- Mn₂SiO₄ in Pnma, No. 62, 300 K: r²SCAN+U frequency ω at which the normalized cumulative κL reaches 50% 65 cm^-1, frequency ω at which the normalized cumulative κL reaches 90% 205 cm^-1
- Zn2InGaO5 in P63/mmc: DFT (r2SCAN) phonon cutoff frequency 663 cm^-1, mean phonon frequency 339 cm^-1, equivalent Debye temperature for the first phonon frequency moment 650 K, widest gap in the phonon density of states 0 cm^-1, zero-point vibrational energy (ZPVE) 63.0 meV atom⁻¹, specific heat at constant volume at 298 K 0.444 J g⁻¹ K⁻¹
- Ba₄Ga₆O₁₂S in I-43m, No. 217: DFT (r2SCAN) Fröhlich α (electrons) 3.31, e⁻ polaron binding energy 120 meV, polaron effective mass m*p (electron) 0.85 m_e, average energy of the polar longitudinal-optic modes 35 meV
- Bi₂OS₂ in Cmc2₁, No. 36: DFT (r2SCAN) lattice vibrational free energy at 50 K 32 meV atom⁻¹, lattice vibrational free energy at 100 K 27 meV atom⁻¹, lattice vibrational free energy at 200 K 5 meV atom⁻¹, lattice vibrational free energy at 298 K -27 meV atom⁻¹, lattice vibrational free energy at 600 K -168 meV atom⁻¹, lattice vibrational free energy at 1000 K -414 meV atom⁻¹